First-principles data

[r²SCAN with spin-orbit coupling in second variation] WMn4Ni (P4/mmm): r2SCAN magnetic anisotropy constant K = -9.19 MJ/m³, MCA energy per magnetic site at the r²SCAN level = -0.776 meV, orbital magnetic moment of the most magnetic atom (r2SCAN) = 0.004 μ_B
[DFT (r2SCAN)] KB2PO6 (P21): volume = 10.7 Å³ per atom
[hybrid DFT (HSE06)] NbSeBr (C2/m): calculated Eg^dir = 1.03 eV
[DFT (r2SCAN)] Ba2CuF6 (Cmce, No. 64): ρ_calc = 5.51 g/cm^3, decomposition energy ΔEd (compound minus competing phases) = -15 meV atom⁻¹, cohesive energy per atom = 4.91 eV per atom
[r²SCAN+U] K2MnCrO4 (I-4, No. 82): largest atomic magnetic moment = 3.95 μ_B, saturation magnetic polarisation Js = 0.28 T, E(lowest non-FM order) − E(FM) = -31 meV per magnetic atom
[hybrid DFT (HSE06)] Sr4Fe3CrO8 (I4/mmm, No. 139): Eg^HSE06 = 0.93 eV
[DFT (r2SCAN)] Mn2RhAu (I4/mmm, No. 139): net magnetic moment μ = 0.00 μ_B/atom
[r²SCAN+U] Mn2VO4 (Pna21, No. 33) (remark: the magnetic order is undecided): largest atomic magnetic moment = 4.19 μ_B, saturation magnetic polarisation Js = 0.00 T, E(lowest non-FM order) − E(FM) = -19 meV per magnetic atom
[DFT (PBEsol)] Ba3(AsO4)2 (R-3m, No. 166): ρ_calc = 5.69 g/cm^3; vs lab value: density 5.612 g/cm³ (trigonal)
[DFT (r2SCAN)] U6Se5S7 (Amm2, No. 38): E_form = -1.72 eV per atom
[r²SCAN+U] TaMoO4 (P-421m, No. 113): calculated energy gap = 2.26 eV
[DFT (r2SCAN)] SrCrMoO7 (C2/m, No. 12): E_form = -2.31 eV per atom
[r²SCAN+rVV10] LiVO3 (C2/m, No. 12): E_form = -2.53 eV per atom
[DFT (r2SCAN)] Lu3InC (Pm-3m, No. 221): ρ_calc = 10.06 g/cm^3, decomposition energy ΔEd (compound minus competing phases) = -196 meV atom⁻¹, cohesive energy per atom = 5.31 eV per atom, density of states at the Fermi level = 0.07 per eV per atom
[r²SCAN+rVV10] Rb2LiIrBr6 (Fm-3m): E_form = -1.27 eV per atom
[r²SCAN+U+rVV10] Rb2LuMnO4 (P-1, No. 2): volume = 14.9 Å³ per atom
[hybrid DFT (HSE06)] Bi2Ge5As2Te11 (R3m, No. 160): calculated Eg^dir = 0.54 eV
[r²SCAN+U] Cs2TlVF6 (Fm-3m, No. 225): CBM spin splitting = 1.20 eV
[DFT (r2SCAN)] KFeCr2Se4 (R-3m): net magnetic moment μ = 0.38 μ_B/atom
[r²SCAN+rVV10] KFe(SO4)2·H2O (P21/m): largest atomic magnetic moment = 3.95 μ_B, saturation magnetic polarisation Js = 0.00 T, E(lowest non-FM order) − E(FM) = -13 meV per magnetic atom
[DFT (r2SCAN)] ZnAlPSe (Pmc21, No. 26): E_form = -0.75 eV per atom
[DFT (r2SCAN)] CuMn3O4 (R3m, No. 160): net magnetic moment μ = 0.00 μ_B/atom
[hybrid DFT (HSE06)] Lu3TaO4N2 (P21/c, No. 14): E_form = -2.73 eV per atom
[DFT (r2SCAN)] Cs3CuI2F3 (P-1) (remark: the magnetic order is undecided): net magnetic moment μ = 0.11 μ_B/atom
[DFT (r2SCAN)] Zr2Fe3Au (P63/mmc): E_form = -0.22 eV per atom
[DFT (r2SCAN)] SiB2O5 (Cc): volume = 21.4 Å³ per atom
[DFT (r2SCAN)] CrFeNi2 (Pmma, No. 51): ρ_calc = 8.14 g/cm^3, decomposition energy ΔEd (compound minus competing phases) = 74 meV atom⁻¹, cohesive energy per atom = 4.38 eV per atom, density of states at the Fermi level = 0.60 per eV per atom
[DFT (r2SCAN)] Li2Te (Pnma, No. 62): E_form = -1.15 eV per atom; vs lab value: Li2Te (Fm-3m): formation enthalpy -85 kcal/mol (298 K)
[r²SCAN+rVV10] ScBe3As3 (P63/mmc, No. 194): ρ_calc = 4.27 g/cm^3, cohesive energy per atom = 4.14 eV per atom, density of states at the Fermi level = 0.053 per eV per atom
[DFT (r2SCAN)] Cu2GeS3 (Cmc21, No. 36): net magnetic moment μ = 0.00 μ_B/atom
[DFT (PBE)] Lu3O3(BO3) (C2/m, No. 12): ρ_calc = 7.85 g/cm^3, decomposition energy ΔEd (compound minus competing phases) = 106 meV atom⁻¹, cohesive energy per atom = 6.93 eV per atom
[hybrid DFT (HSE06)] RbFeBr3 (Pm-3m, No. 221): calculated Eg^dir = 3.40 eV, ρ_calc = 4.24 g/cm^3